First-principles data

Within r2SCAN+rVV10 with HSE06 band edges, Pd on B's site in h-BN (space group P63/mmc) (in the growth that favours it most, with chemical potentials relative to the elements of 0 eV for Pd and -1.77 eV for B) (remark: not converged with the cell's size; not checked against measurements) is found to have a defect formation energy ΔH_D,q (q = +1, E_F = E_V) of 5.36 eV, a defect formation energy ΔH_D,q (q = 0, E_F = E_V) of 6.90 eV, a defect formation energy ΔH_D,q (q = -1, E_F = E_V) of 9.90 eV, a defect formation energy ΔH_D,q (q = -2, E_F = E_V) of 14.31 eV and a formation energy with the Fermi level at midgap of 6.90 eV.
Within r2SCAN with HSE06 band edges, S at a substitutional site (SC) in cubic diamond (C) (in the growth that favours it most, with chemical potentials relative to the elements of 0 eV for S and 0.12 eV for C) (remark: the defect may not keep this charge in a larger cell; not checked against measurements) is found to have a defect formation energy ΔH_D,q (q = -2, E_F = E_V) of 22.24 eV.
Within r2SCAN with HSE06 band edges, a Ru-for-Hf substitution (RuHf) in hafnon (HfSiO4) (in the growth that favours it most, with chemical potentials relative to the elements of -1.39 eV for Ru and -9.45 eV for Hf) (remark: an unsure finite-size correction; not checked against measurements) is found to have a defect formation energy ΔH_D,q (q = -4, E_F = E_V) of 22.95 eV.
Within r2SCAN+rVV10 with HSE06 band edges, a Cu-for-Mo substitution (CuMo) in 2H-MoS2 (in the growth that favours it most, with chemical potentials relative to the elements of -0.49 eV for Cu and -2.83 eV for Mo) (remark: an unsure finite-size correction; not checked against measurements) is found to have a defect formation energy ΔH_D,q (q = -4, E_F = E_V) of 8.95 eV.
A Sn-for-In substitution (SnIn) in ZnInGaO4 (space group R3m) (in the growth that favours it most, with chemical potentials relative to the elements of 0 eV for Sn and -0.42 eV for In) was studied in r2SCAN with HSE06 band edges (remark: not checked against measurements), where its defect formation energy ΔH_D,q (q = +1, E_F = E_V) equals -2.84 eV and its formation energy with the Fermi level at midgap equals -1.32 eV.
Interstitial N (N_i) in ordered Hf0.5Zr0.5O2 (space group P2_1) (an ordered alloy, with the pure elements as reservoirs) was studied in HSE06 (remark: a lower state may be missing; not checked against measurements), where its defect formation energy ΔH_D,q (q = -3, E_F = E_V) equals 14.31 eV.
Within HSE06, a Mo-for-Al substitution (MoAl) in ordered Ga0.125Al0.875N (space group Cm) (an ordered alloy, on the 4b site with 4 N neighbours at a mean 1.89 Å, with the pure elements as reservoirs) (remark: a hybrid suits this metal reservoir poorly; not checked against measurements) is found to have a defect formation energy ΔH_D,q (q = -1, E_F = E_V) of 9.89 eV and a defect formation energy ΔH_D,q (q = -2, E_F = E_V) of 14.94 eV.
Within r2SCAN with HSE06 band edges, a S-for-F substitution (SF) in rhombohedral AlF3 (in the growth that favours it most, with chemical potentials relative to the elements of 0 eV for S and -4.13 eV for F) (remark: not checked against measurements) is found to have a defect formation energy ΔH_D,q (q = +1, E_F = E_V) of -0.76 eV, a defect formation energy ΔH_D,q (q = 0, E_F = E_V) of 2.92 eV, a defect formation energy ΔH_D,q (q = -1, E_F = E_V) of 9.43 eV and a formation energy with the Fermi level at midgap of 2.92 eV.
A Nb-for-Zr substitution (NbZr) in ZrO2 (space group Pca2_1) (in the growth that favours it most, with chemical potentials relative to the elements of -0.82 eV for Nb and -3.63 eV for Zr) was studied in r2SCAN with HSE06 band edges (remark: not checked against measurements), where its defect formation energy ΔH_D,q (q = +1, E_F = E_V) equals -3.45 eV, its defect formation energy ΔH_D,q (q = 0, E_F = E_V) equals 0.55 eV, its defect formation energy ΔH_D,q (q = -1, E_F = E_V) equals 4.91 eV and its formation energy with the Fermi level at midgap equals -0.70 eV.
Hf on Si's site in GeSi3 (space group P-4m2) (an ordered alloy, on the 2g site with 2 Si + 2 Ge neighbours at a mean 2.38 Å, in the growth that favours it most, with chemical potentials relative to the elements of -1.72 eV for Hf and 0 eV for Si) was studied in r2SCAN with HSE06 band edges (remark: not checked against measurements), where its defect formation energy ΔH_D,q (q = +2, E_F = E_V) equals 4.31 eV, its defect formation energy ΔH_D,q (q = +1, E_F = E_V) equals 4.02 eV, its defect formation energy ΔH_D,q (q = 0, E_F = E_V) equals 3.86 eV and its formation energy with the Fermi level at midgap equals 3.86 eV.
A Cr-for-Al substitution (CrAl) in YAl3N4 (space group Cm) (an ordered alloy, on the 2a site with 4 N neighbours at a mean 1.95 Å, in the growth that favours it most, with chemical potentials relative to the elements of 0 eV for Cr and -1.51 eV for Al) was studied in r2SCAN with HSE06 band edges (remark: the host itself is unstable; the chemical potentials are unsure; not checked against measurements), where its defect formation energy ΔH_D,q (q = +2, E_F = E_V) equals -1.94 eV, its defect formation energy ΔH_D,q (q = +1, E_F = E_V) equals -1.20 eV, its defect formation energy ΔH_D,q (q = 0, E_F = E_V) equals 0.90 eV, its defect formation energy ΔH_D,q (q = -1, E_F = E_V) equals 3.94 eV, its defect formation energy ΔH_D,q (q = -2, E_F = E_V) equals 7.86 eV and its formation energy with the Fermi level at midgap equals 0.65 eV.
Within r2SCAN with HSE06 band edges, a Cl-for-O substitution (ClO) in rutile (TiO2) (in the growth that favours it most, with chemical potentials relative to the elements of -1.72 eV for Cl and -3.71 eV for O) (remark: not converged with the cell's size; not checked against measurements) is found to have a defect formation energy ΔH_D,q (q = +1, E_F = E_V) of -1.18 eV and a formation energy with the Fermi level at midgap of 0.51 eV.